## S at the symmetric tilt GB in hcp Ru with boundary plane (11-23) and tilt axis [1-100], Ru-site substitution, solute areal density 3.63 nm⁻²
r2SCAN results
remark: the solute changed the boundary's structure
shortest S-Ru contact: 2.22 angstrom
sulfur solute charge by Bader partitioning: -0.57 e
expansion normal to the boundary relative to the clean boundary: -0.14 angstrom